Calculated properties

- Ge₄SnSSe₄ (No. 160), +1.5% uniaxial strain along [1-100]: HSE calculated band gap 0.54 eV
- ordered GaP₀.₆Sb₀.₄ (No. 160), +0.8% uniaxial strain along [11-20]: HISS volume 23.3 Å³ per atom
- Cu₄Ag₅ (No. 139): r2SCAN+rVV10+SOC density of states within about 0.2 eV of the Fermi level 0.270 states/eV per atom
- PbCo₂Ge₂ (No. 164): GGA-PBEsol bulk modulus 123 GPa
- CuCa₂Sr (No. 99): DFT-LDA calculated band gap 0.00 eV
- ScK₂RbCl₆ (No. 148), +1% uniaxial strain along [11-20]: DFT-LDA energy relative to the unstrained cell 0.157 meV/atom, uniaxial stress, positive in tension 0.171 GPa
- MgCa₄Te₄S (No. 71): MS-PBEl volume 30.5 Å³ per atom
- Al₂In₂N₃P (No. 8), +1.5% uniaxial strain along [001]: AM05 volume 15.2 Å³ per atom
- In₂ZnCl₄ (No. 12): rVV10 (remark: without LO-TO splitting) highest zone-center phonon frequency 249 cm⁻¹
- molybdenum (No. 229), -1.6% biaxial strain in the (110) plane: GGA-PBEsol resistivity at 300 K 5.0 μΩ cm [lab value: unstrained Mo (Im-3m): resistivity = 5.2 μΩ cm (293 K)]
- CsIn2NbTe4 (I-42m): GGA-PBEsol elastic Debye temperature 103.4 K
- MgPdInSn (P3m1): optB86b-vdW volume 23.0 Å³ per atom
- PtIrTi (No. 194): r²SCAN lattice constant a 4.362 Å, lattice constant c 5.437 Å, density 16.13 g/cm³, mean distance to the nearest neighbour 2.585 Å
- AuIn2 (Fm-3m): HSE formation energy -0.27 eV per atom [lab value: formation enthalpy = -18 kcal/mol (298.15 K)]
- InHg₂CuSe₄ (No. 82): DFT-LDA shear modulus (Hill average) 19.15 GPa, Young's modulus (Hill average) 52.12 GPa, elastic constant C11 76.96 GPa, elastic constant C12 55.33 GPa, elastic constant C13 54.91 GPa, elastic constant C33 76.11 GPa
- PtMnO₃ (No. 148): SCAN (remark: doubtful: it includes the strain energy of another functional's geometry) formation energy -1.26 eV per atom